DFT-r2SCAN predicts that interstitial Cl (Cl_{i}) diffusion in IrSi (iridium monosilicide) [Pnma] (highest saddle for diffusion along [010], Cl coordinated by 3 Si and 2 Ir, host Si off lattice sites) has a nearest Cl–Si separation of 2.11 Å, a nearest Cl–Ir separation of 2.31 Å, a d(Cl–V_Si) with the vacancy at the nearest ideal Si site of 1.27 Å and a jump length λ of the chlorine atom of 0.93 Å.